## titanium vanadium niobium oxide TiV<sub>2</sub>NbO<sub>8</sub> in Cmmm
revPBE results
calculated E<sub>g</sub>: 0.0 eV